According to HISS, a Zr-site vacancy (V(Zr)) in monoclinic zirconia (No. 14) (N↑ − N↓ equivalent to 1 μB at q = -1 and 0 μB at q = -2, higher-lying local minimum at q = -1) (remark: one charge is never the lowest (negative U); the host also self-traps holes; from an extrapolated curve; such barriers missed their lab check, and real ones can be far lower) has a hole capture barrier Eb (classical, CCD, initial charge state q = -2) of 0.13 eV.

According to CCSD(T)//ωB97X-D3(BJ), gaseous ZrCpBr (name: bromo(cyclopentadienyl)zirconium) (remark: not checked against measurements; a ground state's spin is unsure) has an EA_ad of 0.86 eV and an anion vertical detachment energy of 0.88 eV.

According to rev-vdW-DF2, the reaction Ir(EtCp)(cod)* → Ir(cyclo[CH2CH2CHCHCH2CHCHCH])(EtCp)* + H* on Al/Ir-terminated IrAl(110) precovered with 4.5 Al per nm² (1.79 nm² cell, cod: 1,5-cyclooctadiene) (remark: this method missed its lab check on clean surfaces' barriers) has an activation energy from the adsorbed reactant of 0.88 eV and an apparent activation barrier, referenced to the gas-phase reactant of -1.92 eV.

According to PBEsol ΔSCF on r2SCAN+rVV10 geometries, a surface Hf atom (bonded to 6 O, and to F of the adsorbate; 1.6 Å below the adsorbate-free surface's top heavy atom) beside reacted CF2 (split into CHF (with H from the slab, on O) and F (on Hf)) on hydroxylated monoclinic HfO2(-111) surface (2.3 terminal OH/nm², 2.3 bridging OH/nm²) (at a coverage of 0.76/nm²) (remark: its lab check passed, but had no case like this; other products may be lower; less sure for a transition metal in a compound) has a hafnium 4f7/2 core-electron binding energy shift (ΔCEBE) from the same level in the substrate of 0.21 eV.